First-principles data

* freestanding (001)-oriented monoclinic ZrO2 (P21/c) thin film with a thickness of 6 cation layers, 2×1 surface cell, unpassivated surfaces, 2 Lu_Zr and 1 V_O per 54 Å² supercell, dopants in the first (outermost) cation layer: PBEsol on r²SCAN+rVV10 geometries (remark: the same calculation in r2SCAN+rVV10 missed its lab check; the doped film is only metastable with the dopants in the middle) E_seg of Lu from mid-film, negative = favorable -0.369 eV per Lu